Simulation summary

Crystal & Space group & Case & Functional & Remark & Result \\
\hline
exchange reaction ZrF4(g) + AlH(CH3)2(g) → ZrHF3(g) + Al(CH3)2F(g) & - & - & ωB97X-D3(BJ) & - & first reactant's reacting Zr–F bond length 1.90 angstrom; Mayer bond order (MBO) of the reactive Zr–F bond in the first reactant 0.92; Hirshfeld partial charge on the Zr atom of the first reactant 1.06 e; r(Al-H) for the reacting bond of reactant 2 1.59 angstrom; Mayer bond order (MBO) of the reactive Al–H bond in the second reactant 0.94; Hirshfeld (stockholder) charge of aluminum in the second reactant 0.55 e \\
a (100) superlattice of anatase TiO2 and GeO2 & - & 1 and 1 cation planes in turn, stress-free, space group P21/m, the ideal anatase cell's axes, single domain at 0 K and fixed strain & DFT-PBEsol & the same calculation in r2SCAN+rVV10 missed its lab check & out-of-plane εr between E = ±1 MV/cm 20.7; out-of-plane polarisation induced by a field of 1 MV/cm 1.74 μC cm⁻²; volumetric energy density on charging to 1 MV cm⁻¹ perpendicular to the layer planes 0.87 J/cm³ \\
gas-phase ion-pair formation e⁻ + SnMe2Br → SnMe2⁺ + Br⁻ + e⁻ & - & - & ωB97M-V//ωB97X-D3(BJ) & not checked against measurements & Eth (thermochemical, 0 K) 6.81 eV \\
amorphous SiO2 with 4.1 OH per nm² & - & adsorbed product of the step OH* + MeSO3H → O3SMe* + H2O, coverage 0.69 per nm² & r2SCAN on r2SCAN+rVV10 geometries & one small patch, and a learned potential made the glass; the surface is metastable, as it has a lower form; the product may have lower forms & adsorbate-induced VL shift vs. the surface before adsorption -0.36 eV \\
bare (101) surface of anatase TiO2 & - & reaction MoO2Cl* → MoO2* + Cl* (further dissociation; following MoO2Cl2 → MoO2Cl* + Cl*; the grafted Mo is bonded to two O of the surface), A = 1.16 nm² per surface cell & ωB97M-V//r2SCAN+rVV10 & not checked against measurements & energy of the products relative to the reactants 0.04 eV; ΔEr (product at best site found) -0.16 eV \\
near-interfacial regular Si-O bond in model 2 of the amorphous SiO2/InGaZnO4 stack, both layers being amorphous & - & 2.1 Å into the amorphous SiO2 from interface 1, total charge 0, reaction: Si-O + NH3 → Si-NH2 + H-O & RPBE & one path at one site in one model; may include a change elsewhere in the stack; not checked against measurements & forward barrier height 1.80 eV; activation energy for the reverse reaction, Ea,r 1.23 eV; EFS − EIS 0.57 eV \\
a shorted capacitor of polar (Pca21) Hf0.5Zr0.5O2 (001) between W(110) electrodes & - & 8 cation planes thick, ordered alloy, bcc W strained to fit the film, abrupt single-domain model, polarization counted from cubic fluorite, with 1/2 F added for each outermost cation at its top interface & LDA on r2SCAN+rVV10 geometries & not checked against measurements; such voltages were far off in lab checks, mostly with the wrong sign & V_built-in (top-electrode minus bottom-electrode electron barrier, zero electric displacement) -0.09 V \\
amorphous Ga-Zn oxide (Ga:Zn = 5:1) & - & Ga atom (bonded to 5 O; 3.86 Å from the defect) at interstitial H (charge -1; as a hydroxyl; nearest metals Ga at 2.3 Å, Zn at 2.4 Å, Ga at 2.5 Å, Ga at 2.6 Å and Ga at 2.7 Å) & DFT-r2SCAN & such values missed their lab check; a learned potential made the glass; metals trap two of the electrons, and in HSE06 such forms are almost never as stable as charge +1; includes a lasting rearrangement of the glass & nuclear quadrupole coupling constant C_Q of ⁷¹Ga 16.3 MHz; quadrupolar asymmetry parameter ηQ 0.07 \\
transition state of the gas-phase ligand exchange Ni(CH2CHCH2)Cp + SiH2Cl2 → NiHCp + SiHCl2CH2CHCH2 & - & reaction path with spin multiplicity 1 & ωB97X-D3(BJ) & - & interatomic distance R(Ni-C) of the cleaving bond 2.09 angstrom; MBO(Ni–C) for the breaking bond 0.41; interatomic distance R(Si-H) of the cleaving bond 2.06 angstrom; MBO(Si–H) for the breaking bond 0.24; bond-forming Ni···H distance 1.45 angstrom; Mayer bond order of the incipient Ni···H bond 0.69 \\
aqueous cleavage of the Sb-O bond of Sb(OH)2-OSb(OH)2 (a cluster model of the native oxide of a III-V compound of Sb) by OH⁻ & - & 1 M etchant, 3 more waters treated explicitly, associative channel & ωB97M-V/C-PCM//B3LYP-D4 & this method missed its lab check & reactant-complex free energy at 25 °C, referenced to the free reactants -9.5 kJ mol⁻¹; Gibbs free energy of the first transition state (Sb-O bond formation and H transfer) relative to the separated reactants at 25 °C 5.1 kJ mol⁻¹; Gibbs free energy of the intermediate (adduct) relative to the separated reactants at 25 °C -14.2 kJ mol⁻¹; Gibbs energy of the second transition state relative to the separated reactants (Sb-O forms and Sb-O breaks, 25 °C) 15.4 kJ/mol; G(product complex) − G(separated reactants) at 25 °C 2.4 kJ mol⁻¹ \\
zinc-blende SiGe & F-43m & Ga on Si's site next to interstitial H, an ordered alloy, charge 0, Cs symmetry, local vibrational mode: the 2nd highest of 4 found about its light atoms, in a phonon gap & DFT-r2SCAN & less sure, as it changed much in a smaller cell & fraction of the mode's kinetic energy localized on the defect's H atom 0.29; normalized kinetic energy distribution (KED) weight of the Si atom contributing most to the mode out of 3 nearby 0.11; fraction of the mode's kinetic energy on a nearby Si atom (2nd largest contribution among 3 such atoms) 0.08; fraction of the mode's kinetic energy on a Ge atom 1.56 Å from the defect's H atom 0.08; mode kinetic energy fraction on the 3rd-largest contributor of 3 nearby Si atoms 0.08; fraction of the mode's kinetic energy on a Ga atom 1.69 Å from the defect's H atom 0.08 \\
polar o-phase of ZrO2 (Pca2_1) with Sn substituting 6.25% of the cations and 1.56% of the O sites left vacant without charge compensation & - & stress-free, one Zr30Sn2O63 SQS, homogeneous ferroelectric reversal along the tetragonal-mediated path & r2SCAN+rVV10 & - & mean anion shift relative to the cation sublattice 0.514 angstrom; mean effective charge of an anion over its switching displacement -2.00 e \\
pair of neutral Kr and Pt atoms in vacuum & - & different orbitals for different spins, lowest state found & scalar-relativistic CCSD(T) & unlike r2SCAN's & net number of unpaired spins at a separation of 2.6 Å 0.00 \\
a single F adatom on Ru(0001) & - & - & r2SCAN+rVV10 & - & relative energy of the hcp site with respect to the fcc site 0.058 eV \\
beta-Ga2O3 & C2/m & Ni on Ga's site, charge 0, spin 1/2, on the Ga site with 6 O at a mean 2.00 Å, about C1 symmetry, nucleus: Ga with 6 O at 1.90 to 2.12 Å, 3.04 Å from the atom with the most spin & PBEsol on HSE06 geometries & - & ⁶⁹Ga nuclear quadrupole coupling eQV_zz/h 13.1 MHz; N↑ − N↓ in the atom's Voronoi cell 0.001 electrons \\
amorphous oxide with a metal composition of In:Ga:Zn = 1:2:1 & - & O atom (bonded to 1 In, 1 Ga and 2 Zn; 3.97 Å from the defect) at an O vacancy holding one H (charge +1; as H on metal; the missing O was bonded to 1 In, 1 Ga and 1 Zn; nearest metals Ga at 1.7 Å, Zn at 1.9 Å, In at 2.9 Å, Zn at 3.5 Å and Ga at 3.5 Å) & DFT-r2SCAN & not checked against measurements; a learned potential made the glass; includes a lasting rearrangement of the glass; without the cell's charged background, about 0.2 eV higher per unit of positive charge; with the core hole its sign may differ & initial-state O 1s core-level shift (CLS) from the mean O binding energy in the defect-free film 0.33 eV; O 1s BE shift (initial state only, same atom, defective minus pristine) 0.12 eV \\
zinc(II) oxide & - & C_Zn defect, 1E20 defects/cm3 of charge +2, C relaxes away from the ideal site, phonon scattering by carriers not included & r2SCAN + T-matrix and Boltzmann transport & this method missed its lab check on dopants that give free carriers; the defect's scattering is probably a little low; rough, as an atom is too loosely held to be harmonic & mean phonon scattering rate at 1.5 THz due solely to defect-induced IFC changes 120 ns⁻¹; mean phonon scattering rate at 2 THz due solely to defect-induced IFC changes 120 ns⁻¹; mean phonon scattering rate at 3 THz due solely to defect-induced IFC changes 120 ns⁻¹; mean phonon scattering rate at 4 THz due solely to defect-induced IFC changes 120 ns⁻¹ \\
Si(100)-(2×1), with one H on each dimer atom & - & surface Si atom (bonded to 4 Si; 1.2 Å below the surface's top heavy atom; one of 8 alike) & r2SCAN on r2SCAN+rVV10 geometries & - & ground-state QTAIM charge of Si 0.02 e; Bader charge on Si in the core-hole state, including the charge of the hole -1.51 e \\
gallium(III) nitride & - & Zn_i defect, atoms exchanged with reservoirs of the pure elements & DFT-HSE06 & a lower state may be missing; not checked against measurements & E_form (EF at midgap) 4.32 eV; lowest-formation-energy charge state at midgap 2 e; charge-state +2 formation energy (EF at the VB maximum) 1.10 eV \\
carbon & #194 & graphite-type structure, uniaxial tension along [2-1-10], all other stress components relaxed & r2SCAN+rVV10 & - & smallest carbon–carbon separation at maximum stress between atoms that were neighbours at zero strain 1.35 angstrom; maximum C-C distance at maximum stress among pairs that are neighbors at zero strain 1.75 angstrom \\
dissociative electron attachment to gas-phase MnOCl2 yielding MnOCl⁻ + Cl & - & - & PBE0-D3(BJ)//ωB97X-D3(BJ) & not checked against measurements; the double hybrid and the other functionals disagree & Eth (thermochemical, 0 K) 0.26 eV \\
YZn3 & Pnma & r2SCAN structure, axes b < a < c & r2SCAN + Boltzmann transport with a constant relaxation time & this method missed its lab check on Hall coefficients for a constant mean free path & initial slope dρ_H/dB of the ordinary Hall resistivity for B ∥ a at 295 K (negative if electron-like) 5.59 ×10⁻¹⁰ m³/C; weak-field ordinary Hall coefficient at 295 K with the magnetic field along the b axis 1.15 ×10⁻¹⁰ m³/C; low-field ordinary RH (295 K, H ∥ c) 4.86 ×10⁻¹⁰ m³/C; orientationally averaged weak-field ordinary Hall coefficient at 295 K 3.87 ×10⁻¹⁰ m³/C \\
gallium(III) phosphide & - & B_P defect, charge state -2 & DFT-PBEsol & - & diagonal element of the isotropic on-site force-constant matrix of B 14.5 eV/Å² \\
HF2⁻-mediated Si–O bond scission in the SiO2 model cluster Si(OSiH3)2F-OSiH3 in water & - & 1 M etchant, 3 more waters treated explicitly, associative channel & LC-ωPBE-D3(BJ)/SMD//B3LYP-D4 & this method missed its lab check & G(product complex) − G(separated reactants) at 25 °C 16.1 kJ mol⁻¹ \\
an extra Na atom in organosilicate glass (SiCOH) with two methyl groups to three Si & - & charge +1, Fermi level at mid-gap, mean over cells' lowest sites & PBEsol on r2SCAN geometries & not checked against measurements; the glass is a bond-switching model & dissolution energy relative to bulk Na -1.25 eV; E_sol (ref. free Na atom) -2.40 eV \\
a-InGaZnO4 (cooling rate 270 K/ps) & - & O atom (bonded to 1 Ga and 2 Zn; to 1 In, 1 Ga and 1 Zn without the defect; 3.63 Å from the defect) at interstitial H (charge -1; as a hydroxyl; nearest metals Zn at 2.5 Å, Ga at 2.8 Å, In at 2.9 Å, Zn at 3.0 Å and Ga at 3.1 Å) & DFT-r2SCAN & such values missed their lab check; a learned potential made the glass; metals trap two of the electrons, and in HSE06 such forms are almost never as stable as charge +1; includes a lasting rearrangement of the glass; the sign means little, as η is near 1 & ¹⁷O C_Q -4.84 MHz; quadrupolar asymmetry parameter ηQ 0.99 \\
gas-phase reaction Mo(NtBu)2(OH)2 → Mo(NtBu)2(OH) + OH & - & - & ωB97M-V//PBE0-D3(BJ) & not checked against measurements & bond strength as the dissociation enthalpy at T = 298 K 419.3 kJ mol⁻¹; reaction free energy at 298 K and 1 bar 367 kJ mol⁻¹; reaction free energy at 500 K and 1 bar 332 kJ mol⁻¹; reaction free energy at 700 K and 1 bar 298 kJ mol⁻¹ \\
HZO & #7 & V_Zr–F_O pair, -3 charge state, polar o-phase, Hf and Zr ordered on alternate (001) planes, O site with O–Zr = 2.04–2.16 Å (×2) and O–Hf = 2.13 Å (×1) & DFT-r2SCAN & - & ⟨q_Bader⟩ over 3 O atoms at 3.1 Å from the defect centre -1.31 e; q_Bader(O) for one atom 3.3 Å from the defect center -1.34 e; ⟨q_Bader⟩ over 2 O atoms at 3.4 Å from the defect centre -1.31 e; q_Bader(O) for one atom 3.5 Å from the defect center -1.35 e; q_Bader(Zr) for one atom 3.5 Å from the defect center 2.62 e; q_Bader(O) for one atom 3.7 Å from the defect center -1.36 e \\
CaTiO3 in the perovskite structure with 1 Ga and 1 F substituting for Ti and O, respectively, per 8 f.u. & - & most favorable arrangement found, cell and ions relaxed, space group P1, pseudo-cubic axes with a ≤ b ≤ c, monodomain fixed-strain response at 0 K & r2SCAN+rVV10 with PBEsol's Born charges and ε∞ & this method missed its lab check; functionals disagree on how polar it is; the cell is polar, so this may be a frozen ferroelectric's response; r2SCAN+rVV10 overestimates undoped CaTiO3's permittivity & mean static dielectric constant ε0 176; total (electronic + ionic) dielectric constant along a 114; b-axis static k value 180; c-axis static dielectric constant 234 \\
wurtzite AlN & P63mc & O on N's site next to a vacancy of N, charge +1, spin 1/2, about Cs symmetry, nucleus: Al with 3 N at 1.87 to 1.90 Å, 3.1 Å from the atom with the most spin, mean of 2 alike & DFT-HSE06 & the isotropic part lacks core polarization & principal ²⁷Al hyperfine coupling of smallest magnitude 134 MHz; aluminum-27 A-tensor principal value ranked second by magnitude 135 MHz; principal ²⁷Al hyperfine coupling of largest magnitude 172 MHz \\
H2F3⁻-mediated Si–O bond scission in the SiO2 model cluster Si(OSiH3)F2-OSiH3 in water & - & extra explicit waters: 3, etchant: 1 M, mechanism: associative, path: alternative to the lowest found & LC-ωPBE-D3(BJ)/SMD//B3LYP-D4 & this method missed its lab check & Gibbs free energy barrier at 25 °C (largest rise from the reactants or any preceding minimum) 42.4 kJ mol⁻¹ \\
TiN (100), bare & - & bis(tert-butylimido)bis(dimethylamido)molybdenum adsorbed on a full inhibitor layer of butanal (bound by butanal → C4H7O* + ½ H2; 5.6 per nm²), 1.78 nm² supercell, gas pressure 10 Pa & transition-state theory on r2SCAN+rVV10 & not checked against measurements; its electronic state is in doubt; with estimated vibrations & log10 of the equilibrium site occupancy (fraction of sites) by the intact molecule at 250 °C, neglecting reactions -10.2 \\